With HSE, we obtain for Ca(Mo) in 3R-molybdenum disulphide [#160] an ε(0/-) − Ev of 0.04 eV, an Ec − ε(0/-) of 1.25 eV, an ε(-/2-) − Ev of 0.64 eV and an Ec − ε(-/2-) of 0.65 eV.
Calculations on Re on Sb's site in rhombohedral Sb2Te3 [R-3m] with HSE (remark: an unsure finite-size correction; spin-orbit coupling matters here, and is left out; less sure for a partly filled d or f shell; a lower state may be missing; a charge may not be stable; this method missed its lab check) yield an ε(+/0) − Ev of 0.27 eV and an Ec − ε(+/0) of 0.20 eV.
Calculations on interstitial Ni in monoclinic HfO2 [P21/c] (in its lowest form at each charge) with DD-r²SCAN (remark: not checked against measurements) yield an ε(2+/+) − Ev of 3.11 eV, a pressure coefficient of ε(+2/+1) − EV of 3 meV/GPa and a shift per unit pressure of the (+2/+1) trap depth measured from the conduction band edge, EC − ET of 4 meV/GPa.
Calculations on interstitial Fe in rhombohedral LaAlO3 [R-3c] with G0W0@r²SCAN + r²SCAN relaxation energies (remark: a lower state may be missing; less sure for a partly filled d or f shell; r2SCAN misplaces the host's 4f levels; the host's gap may be too narrow; not converged with the cell's size; not checked against measurements) yield an ε(+/0) − Ev of 3.90 eV.
With HSE, we obtain for Au(Si) in alpha-quartz silicon dioxide (most stable geometry for each charge state) (remark: not checked against measurements) an ε(0/-) − Ev of 2.13 eV.
With DD-r²SCAN, we obtain for interstitial W in alpha-Al2O3 [R-3c] (net spin 1 μB at charge -1 and 0 μB at charge -2) (remark: one charge is never the lowest (negative U)) an ε(-/2-) − Ev of 8.08 eV and an Ec − ε(-/2-) of 2.07 eV.
With HISS, we obtain for a V(O)-La(Zr) pair in ordered Hf0.5Zr0.5O2 [#7] (1Hf+2Zr-coordinated O site (mean 2.11 Å), net spin polarization 0 μB in the -1 charge state and 1 μB in the -2 charge state) (remark: one charge is never the lowest (negative U); this method missed its lab check) an ε(-/2-) − Ev of 6.00 eV and an Ec − ε(-/2-) of 0.50 eV.
With r²SCAN, we obtain for a V(N)-Hf(Al) pair in aluminum nitride (AlN) (N↑ − N↓ equivalent to 1 μB at q = +3 and 0 μB at q = +2) (remark: the pair isn't bound at some charges; one charge would lose its carrier to a band; this method missed its lab check) an ε(3+/2+) − Ev of -0.03 eV and an Ec − ε(3+/2+) of 4.93 eV.
With DD-r²SCAN, we obtain for an Y(Hf)-B(Si) pair in hafnium orthosilicate (HfSiO4) [#141] (most stable geometry for each charge state) (remark: not checked against measurements) an ε(0/-) − Ev of 2.10 eV, a pressure coefficient of ε(0/-1) − EV of -16 meV/GPa and a shift per unit pressure of the (0/-1) trap depth measured from the conduction band edge, EC − ET of 40 meV/GPa.
With HSE, we obtain for Se on C's site in C [Fd-3m] (net spin 0 μB at charge +2 and 1 μB at charge +1) an ε(2+/+) − Ev of 2.91 eV and an Ec − ε(2+/+) of 2.38 eV.
Calculations on Sb(Zr) in monoclinic zirconium dioxide [#14] (N↑ − N↓ equivalent to 0 μB at q = +1 and 1 μB at q = 0) with HISS (remark: one charge is never the lowest (negative U); this method missed its lab check) yield an ε(+/0) − Ev of 4.30 eV and an Ec − ε(+/0) of 1.84 eV.
Calculations on Si(i) in ordered Mg0.75Cd0.25Te [#215] (ordered alloy) with DD-RSH-CAM (remark: a lower state may be missing; spin-orbit coupling matters here, and is left out; a charge may not be stable; this method missed its lab check) yield an ε(2+/+) − Ev of 1.59 eV, an Ec − ε(2+/+) of 1.77 eV, an ε(+/0) − Ev of 1.78 eV and an Ec − ε(+/0) of 1.57 eV.
With r²SCAN+rVV10 with HSE06 band edges, we obtain for Ni(i) in cristobalite-like germanium diselenide [#122] (remark: a lower state may be missing; less sure for a partly filled d or f shell) an ε(+/0) − Ev of 1.35 eV, an Ec − ε(+/0) of 1.03 eV, an ε(0/-) − Ev of 2.14 eV and an Ec − ε(0/-) of 0.24 eV.
Calculations on a V(N)-Hf(Si) pair in β-silicon nitride (at the N site with 3 Si neighbors (average distance 1.73 Å), spin moment 0 μB in the +3 charge state and 1 μB in the +2 charge state, with the +2 charge state in a metastable structure) with HISS (remark: one charge is never the lowest (negative U); this method missed its lab check) yield an ε(3+/2+) − Ev of 0.78 eV and an Ec − ε(3+/2+) of 5.84 eV.
With r²SCAN with HSE06 band edges + a polaron self-interaction correction, we obtain for Ca(In) in ordered In0.25Al0.75As [#215] (ordered alloy) (remark: not converged with the cell's size; may be too deep; this method missed its lab check) an ε(0/-) − Ev of 0.43 eV and an Ec − ε(0/-) of 1.72 eV.
Calculations on Ag(In) in cubic indium(III) oxide (at the In site with 6 O neighbors (average distance 2.18 Å), spin moment 1 μB in the +1 charge state and 0 μB in the 0 charge state, with the 0 charge state in a metastable structure) with r²SCAN (remark: this method missed its lab check) yield an ε(+/0) − Ev of 0.74 eV and an Ec − ε(+/0) of 0.93 eV.
With HSE, we obtain for a C(i)-P(C) pair in 4H-silicon carbide (quasi-cubic (k) C site, total magnetic moment 0 μB for q = +3 and 1 μB for q = +2, metastable configuration for q = +3) (remark: it has rearranged away from the named sites; the pair isn't bound at some charges) an ε(3+/2+) − Ev of 0.35 eV and an Ec − ε(3+/2+) of 2.79 eV.
Calculations on As on Ge's site next to C on Ge's site in diamond-cubic Ge [Fd-3m] (net spin 1 μB at charge 0 and 0 μB at charge -1) with HSE (remark: the pair isn't bound at some charges) yield an ε(0/-) − Ev of 0.60 eV and an Ec − ε(0/-) of 0.19 eV.
Calculations on Co(i) in ceria (cerium dioxide) with DD-RSH-CAM (remark: a lower state may be missing; less sure for a partly filled d or f shell; r2SCAN misplaces the host's 4f levels; an unsure finite-size correction; this method missed its lab check) yield an ε(5+/4+) − Ev of 0.61 eV and an Ec − ε(5+/4+) of 4.52 eV.
With PBEsol on r²SCAN geometries, we obtain for chromium interstitial in hydrogenated silicon nitride glass (SiN:H), 20 at.% hydrogen (lowest-energy site per supercell, averaged over supercells) (remark: not checked against measurements; the glass is a bond-switching model; the guest binds to a flaw of the glass in some cells) an ε(2+/+) − Ev of 1.22 eV and an ε(+/0) − Ev of 1.42 eV.
With HSE, we obtain for Nb(Y) in trigonal yttrium oxyfluoride (remark: less sure for a partly filled d or f shell; the host's gap may be too narrow) an ε(2+/+) − Ev of 3.79 eV, an Ec − ε(2+/+) of 2.85 eV, an ε(+/0) − Ev of 4.30 eV and an Ec − ε(+/0) of 2.34 eV.
With r²SCAN with HSE06 band edges, we obtain for C(Zn) in ordered ZnSe0.25S0.75 [#215] (ordered alloy) (remark: the host's gap may be too narrow) an ε(2+/+) − Ev of 0.76 eV, an Ec − ε(2+/+) of 2.27 eV, an ε(-/2-) − Ev of 2.58 eV and an Ec − ε(-/2-) of 0.45 eV.
Calculations on Ag(i) in ordered Sc0.125Al0.875N [#8] (ordered alloy) with DD-RSH-CAM (remark: a lower state may be missing; not converged with the cell's size; less sure for a partly filled d or f shell; this method missed its lab check) yield an ε(+/-) − Ev of 5.14 eV and an Ec − ε(+/-) of 0.87 eV.
Calculations on interstitial Pt in tetragonal BaTiO3 [P4mm] with r²SCAN with HSE06 band edges + a hydrogenic model with r²SCAN's band mass (remark: the perfect host is probably unstable at 0 K; a lower state may be missing; spin-orbit coupling matters here, and is left out; less sure for a partly filled d or f shell; the host's gap is unsure) yield an ε(2+/+) − Ev of 3.30 eV, an Ec − ε(2+/+) of 0.00 eV, an ε(+/0) − Ev of 3.31 eV and an Ec − ε(+/0) of 0.00 eV.
With HISS, we obtain for a C(i)-Pt(Si) pair in silicon (Si) (spin-polarized, total moment 1 μB at charge state +1 and 0 μB at charge state 0, not the lowest-energy structure but a metastable one at charge state 0) (remark: the same atoms are lower as another defect; this method missed its lab check) an ε(+/0) − Ev of 0.63 eV and an Ec − ε(+/0) of 0.79 eV.
Calculations on Cu on Zn's site in MgZn7Se8 [F-43m] (an ordered alloy, on the 4b site with 4 Se neighbours at a mean 2.47 Å) with r²SCAN with HSE06 band edges + a polaron self-interaction correction (remark: less sure for a partly filled d or f shell; the host's gap may be too narrow; this method missed its lab check) yield an ε(0/-) − Ev of 1.22 eV and an Ec − ε(0/-) of 1.28 eV.
Calculations on Au(Cd) in wurtzite cadmium sulphide [#186] with HSE (remark: spin-orbit coupling matters here, and is left out; less sure for a partly filled d or f shell; a charge may not be stable; a lower state may be missing) yield an ε(2+/0) − Ev of 0.21 eV and an Ec − ε(2+/0) of 2.02 eV.
Calculations on Si(Sb) in ordered AlSb0.125As0.875 [#216] (ordered alloy) with r²SCAN with HSE06 band edges (remark: may be too deep; only probably shallow; this method missed its lab check) yield an ε(0/-) − Ev of 0.18 eV and an Ec − ε(0/-) of 1.48 eV.
With r²SCAN+rVV10 with HSE06 band edges, we obtain for B on Se's site in MgZnSe2 [P-4m2] (an ordered alloy) (remark: the host's gap may be too narrow) an ε(0/-) − Ev of 1.47 eV and an Ec − ε(0/-) of 1.47 eV.
With r²SCAN+rVV10, we obtain for interstitial H inside the layer in free-standing monolayer GaSe (remark: such values missed their lab check) an ε(+/-) − Ev of 1.34 eV, an Ec − ε(+/-) of 1.25 eV and a (+1/-1) charge transition level relative to the vacuum level of -4.74 eV.
Calculations on Mg-site vanadium in magnesia (MgO) (N↑ − N↓ equivalent to 0 μB at q = +3 and 1 μB at q = +2) with r²SCAN (remark: this method missed its lab check) yield an ε(3+/2+) − Ev of 0.22 eV and an Ec − ε(3+/2+) of 5.47 eV.